{"formula": "TaTe4W", "sg": "No. 6", "case": "wavelength: 633, thickness: 10", "xc": "r2SCAN, for the best-conducting or the mean polarisation", "lowest plasmon energy (best-conducting or mean polarization) [eV]": 19.60}
{"formula": "AuSi3Sr", "sg": "No. 107", "xc": "r2SCAN, for the best-conducting or the mean polarisation", "remark": "above a zero of ε1 at 1.48 eV that is too damped to count", "lowest plasmon energy (best-conducting or mean polarization) [eV]": 15.23}
{"formula": "CaPdSb", "sg": "No. 216", "xc": "r2SCAN, for the best-conducting or the mean polarisation", "lowest plasmon energy (best-conducting or mean polarization) [eV]": 1.76}
{"formula": "AgCa2Si3", "sg": "No. 69", "xc": "r2SCAN, for the best-conducting or the mean polarisation", "lowest plasmon energy (best-conducting or mean polarization) [eV]": 13.56}
{"formula": "Ca2NTl5", "sg": "No. 164", "case": "wavelength: 633, thickness: 10", "xc": "r2SCAN+rVV10, for the best-conducting or the mean polarisation", "lowest plasmon energy (best-conducting or mean polarization) [eV]": 10.40}
{"formula": "IInLi", "sg": "No. 139", "xc": "r2SCAN+rVV10, for the best-conducting or the mean polarisation", "lowest plasmon energy (best-conducting or mean polarization) [eV]": 3.65}
{"formula": "HgNa", "sg": "No. 139", "xc": "r2SCAN, for the best-conducting or the mean polarisation", "lowest plasmon energy (best-conducting or mean polarization) [eV]": 2.32}
{"formula": "HfN4ThZr2", "sg": "No. 160", "xc": "r2SCAN+rVV10, for the best-conducting or the mean polarisation", "lowest plasmon energy (best-conducting or mean polarization) [eV]": 3.00}